DFT results

With r2SCAN on HSE06 geometries, we obtain for the Al_Hf–H_i center in HfO2 [Pca2_1] (charge +1, spin 1/2, about C1 symmetry, nucleus: O with 2 Hf at 2.04 to 2.13 Å and 1 O at 2.29 Å, with the most spin) (remark: a lower, rearranged state exists; the electron may be partly the host's own; in a test radical the isotropic part was over 25% off the all-electron value) an isotropic hyperfine interaction with the oxygen-17 nucleus of -74.6 MHz and a ¹⁷O dipolar hyperfine coupling T (A∥ = a_iso + 2T) of -90.6 MHz.